SmAuBi2 in P4/nmm was studied in r2SCAN+rVV10, where its unscreened plasma energy of free electrons equals 4.83 eV, its least unscreened plasma energy over polarisations equals 3.44 eV, its lowest plasmon equals 13.01 eV, its plasmonic quality −ε1/ε2 at 633 nm equals 0.22, its sunlight absorbed by an opaque piece equals 35 % and its daylight through a 10 nm film equals 17 %.
Pd3Bi in #59 was studied in DFT-r2SCAN, where its unscreened plasma energy of free electrons equals 4.71 eV, its least unscreened plasma energy over polarisations equals 3.71 eV, its plasmonic quality −ε1/ε2 at 633 nm equals 0.27, its sunlight absorbed by an opaque piece equals 37 %, its daylight through a 10 nm film equals 24 % and its width of hyperbolic range equals 0.00 eV.
Within DFT-r2SCAN, BaSr2Al9 in #166 is found to have a unscreened plasma energy of free electrons of 3.83 eV, a lowest plasmon of 12.42 eV, a plasmonic quality −ε1/ε2 at 633 nm of 0.42, a sunlight absorbed by an opaque piece of 32 %, a daylight through a 10 nm film of 18 % and a width of hyperbolic range of 0.00 eV.
Within DFT-r2SCAN, YbPt2Si2 in #139 is found to have a unscreened plasma energy of free electrons of 4.65 eV, a least unscreened plasma energy over polarisations of 4.17 eV, a lowest plasmon of 18.43 eV, a plasmonic quality −ε1/ε2 at 633 nm of 0.63, a sunlight absorbed by an opaque piece of 38 % and a daylight through a 10 nm film of 41 %.
Within DFT-r2SCAN, Y2CuGa in #123 is found to have a unscreened plasma energy of free electrons of 4.21 eV, a least unscreened plasma energy over polarisations of 4.16 eV, a lowest plasmon of 13.29 eV, a sunlight absorbed by an opaque piece of 48 %, a daylight through a 10 nm film of 28 % and a width of hyperbolic range of 0.00 eV.
Within DFT-r2SCAN, SrZn2GaGe in #44 is found to have a unscreened plasma energy of free electrons of 4.50 eV, a least unscreened plasma energy over polarisations of 2.60 eV, a lowest plasmon of 12.99 eV, a sunlight absorbed by an opaque piece of 43 %, a daylight through a 10 nm film of 17 % and a width of hyperbolic range of 0.42 eV.
Within DFT-r2SCAN, W2Ni6Ru in #12 is found to have a unscreened plasma energy of free electrons of 3.33 eV, a least unscreened plasma energy over polarisations of 2.98 eV, a lowest plasmon of 23.88 eV, a sunlight absorbed by an opaque piece of 34 %, a daylight through a 10 nm film of 11 % and a width of hyperbolic range of 0.00 eV.
RhTi3Se6 in #148 was studied in DFT-r2SCAN, where its unscreened plasma energy of free electrons equals 2.46 eV, its least unscreened plasma energy over polarisations equals 2.36 eV, its lowest plasmon equals 20.40 eV, its sunlight absorbed by an opaque piece equals 54 %, its daylight through a 10 nm film equals 39 % and its width of hyperbolic range equals 0.00 eV.
Within DFT-r2SCAN, Sc2Cu2In in #127 is found to have a unscreened plasma energy of free electrons of 4.10 eV, a least unscreened plasma energy over polarisations of 2.88 eV, a plasmonic quality −ε1/ε2 at 633 nm of 0.14, a sunlight absorbed by an opaque piece of 40 %, a daylight through a 10 nm film of 27 % and a mean interband ε2 from 800 to 2500 nm of 29.
Within DFT-r2SCAN, YbGa4Ge2 in I4cm is found to have a unscreened plasma energy of free electrons of 4.15 eV, a least unscreened plasma energy over polarisations of 2.41 eV, a lowest plasmon of 14.38 eV, a plasmonic quality −ε1/ε2 at 633 nm of 0.06, a sunlight absorbed by an opaque piece of 35 % and a daylight through a 10 nm film of 15 %.
Within DFT-r2SCAN, TiTaMn2 in #123 is found to have a unscreened plasma energy of free electrons of 5.48 eV, a lowest plasmon of 16.62 eV, a sunlight absorbed by an opaque piece of 44 %, a daylight through a 10 nm film of 14 %, a width of hyperbolic range of 0.00 eV and a mean interband ε2 from 800 to 2500 nm of 18.
CaCu2GaSi in Imm2 was studied in DFT-r2SCAN, where its unscreened plasma energy of free electrons equals 5.62 eV, its least unscreened plasma energy over polarisations equals 4.89 eV, its lowest plasmon equals 14.19 eV, its sunlight absorbed by an opaque piece equals 42 %, its daylight through a 10 nm film equals 26 % and its width of hyperbolic range equals 0.00 eV.
ScHf3Zr2N6 in #12 was studied in DFT-r2SCAN, where its unscreened plasma energy of free electrons equals 5.91 eV, its least unscreened plasma energy over polarisations equals 4.81 eV, its lowest plasmon equals 3.06 eV, its width of clear window above plasmon equals 0.00 eV, its plasmonic quality −ε1/ε2 at 633 nm equals 4.7 and its sunlight absorbed by an opaque piece equals 17 %.
Within DFT-r2SCAN, ScMg2Pd9 in P4/mmm is found to have a unscreened plasma energy of free electrons of 4.83 eV, a least unscreened plasma energy over polarisations of 4.57 eV, a lowest plasmon of 8.21 eV, a sunlight absorbed by an opaque piece of 38 %, a daylight through a 10 nm film of 17 % and a width of hyperbolic range of 0.00 eV.
Within r2SCAN+rVV10, SrTi8S16 in #164 is found to have a unscreened plasma energy of free electrons of 2.06 eV, a least unscreened plasma energy over polarisations of 0.07 eV, a lowest plasmon of 0.66 eV, a width of clear window above plasmon of 0.11 eV, a sunlight absorbed by an opaque piece of 67 % and a daylight through a 10 nm film of 43 %.
SrCa2Zn2Si2 in #166 was studied in r2SCAN+rVV10, where its unscreened plasma energy of free electrons equals 1.57 eV, its least unscreened plasma energy over polarisations equals 1.51 eV, its lowest plasmon equals 12.04 eV, its sunlight absorbed by an opaque piece equals 55 %, its daylight through a 10 nm film equals 28 % and its width of hyperbolic range equals 0.00 eV.